Compound	Symmetry	Case	Theory	Remark	Result
tetragonal ZnAgGaPt	P4mm, #99	-	HSE03+SOC	-	density of states within about 0.2 eV of the Fermi level 0.301 states/eV per atom
cubic InEr3N	Pm-3m, #221	-	HSE06	-	density of states within about 0.2 eV of the Fermi level 0.327 states/eV per atom; spin polarisation near the Fermi level -1.99 %; largest spin moment on one atom 3.010 μB
cubic CoMn3	Pm-3m, #221	at the lattice parameters of Mn3Ir	r2SCAN	-	net magnetic moment 3.44 μB per atom
orthorhombic Pb3Mn4Ba2Ge	Amm2, #38	-	HSE06	not the ground state	net magnetic moment 1.77 μB per atom